DFT results

fluorinated MgO(111), with 13.1 bridging F per nm², after adsorbing 6.6 HF per nm², 0.92 nm² cell by r2SCAN+rVV10 (remark: a rebuilt layer, which a real surface needn't reach; from a provisional projection) => average ICOHP per intact O–Mg backbond prior to modification, for raised surface O coordinated to 2 added H -1.30 eV, avg. intact O-Mg back-bond ICOHP (after modification, lifted surface O bonded to 2 added H) -1.30 eV